Simulation summary

Crystal, Space group, Case, Theory, Remark, Result, experimental value
HfP4V6, P-6m2, "Va_{P}× defect (9-fold site), 33-atom supercell, referenced to the pure elements", PET-OMat-S (machine-learned potential), -, ΔEf 4.3 eV, -
CdMg2Se4TeZn2, Cm, -, PBEsol, -, average electron effective mass 0.11 mₑ, -
B20 RuGe, P213, "Li substituting for Ru, 6.25% Li", r2SCAN, -, a-axis length 4.849 Å; average distance from the dopant site to its 13 nearest neighbors 2.751 Å; volume change per atom -0.529 %, -
Hg3Te4Zn, I-42m, "(1 0 0) facet, 12.8 Å slab", r2SCAN+D3(BJ)-ATM, -, electron affinity 4.1 eV, -
Nb2RuTe4, C2/m, -, r2SCAN+SOC, doubtful: it includes the strain energy of another functional's geometry, heat of formation -0.4 eV/atom, -
SnTe2Y3, C2/c, "P_{Te} defect (site 2 of 2), 1-in-12 replacement", HSE12s, -, average DOS within approximately ±0.4 eV of the Fermi level 0.255 states/eV per atom, -
gallium antimonide, -, "(100)-oriented slab, ca. 14 Å thick, outermost antimony exchanged for phosphorus", rSCAN, -, theoretical bandgap energy 0.0 eV, -
Ge4SSeSn4Te6, P-1, -, r2SCAN, doubtful: the gap is so narrow that the bands may be inverted, mh* (harmonic average over directions) 0.036 mₑ, -
Ga3Al2Sb5, C2, "(100) surface, 4.8 Å film", HSE06, -, ionization potential 4.6 eV, -
Pb2SSe, -, 2D form, PBEsol, doubtful, ionization potential 4.3 eV, -
CoMo3Ni2Si3, Imm2, "(0 1 0) facet, 8.1 Å slab", PET-OMat-S (machine-learned potential), -, E_surf 1.7 J/m^2, -
GePdPtSi3V6, Pm, -, PBEsol, -, theoretical bandgap energy 0.0 eV, -
Au4Ga3La2Si, C222, "Cu_{Au} defect (site 1 of 3), 1-in-12 replacement", PBEsol, doubtful: it relaxed to a cell whose proportions differ from the given one's by over 8%, substitutional energy 0.6 eV, -
AlClS, -, "Cl_{S}× defect in a sheet, 36-atom supercell", LDA, doubtful, work function 4.2 eV, -
Ag4Si, P-421c, "(1 1 0) facet, 7.7 Å slab", HSE06, -, work function 4.3 eV, -
sodium manganese pyrophosphate, P-1, "Cd_{Na} defect (5-fold site), 1-in-8 replacement", HSE06, -, substitutional energy 3.7 eV, -
PS3Tl, Immm, -, HISS, -, theoretical bandgap energy 3.3 eV, -
mercury sulfide, P42/mnm, -, HSE06, -, theoretical minimum direct energy gap 0.515 eV, HgS (P3121): band gap 2.1 eV (red form)
Mo2SSe2Te, -, 2D form, N12-SX, -, theoretical largest spacing between adjacent energy levels near the Fermi level 1.893 eV; theoretical energy gap between occupied and unoccupied states 1.893 eV, -
Sr5Mg, P-62m, "(10-10) surface, 18.2 Å film", PBEsol, doubtful, average DOS within approximately ±0.2 eV of the Fermi level 1.019 states/eV per atom, -
Au8Pd2Y, -, "(100)-oriented slab, about 7 Å thick, orientation given in the ordered crystal's axes, with copper in place of the outermost gold", MVS, doubtful, work function 4.5 eV, -
Ge3Nb3Ti2, P63/mcm, "Hf_{Ti} defect, 1-in-8 replacement", r2SCAN, -, average DOS within approximately ±0.4 eV of the Fermi level 0.835 states/eV per atom, -
In3LaSe6Y2, C2/m, -, LDA, doubtful: it includes the strain energy of another functional's geometry, excess enthalpy over a mechanical mixture of R-3m YInSe2 and R-3m LaInSe2 3.825 meV atom⁻¹, -
Se8SiTa4, F-43m, "As_{Si} defect, 1-in-4 replacement", r2SCAN, -, a-axis length 10.44 Å; average distance from the dopant site to its 4 nearest neighbors 2.633 Å; volume change per atom 1.014 %, -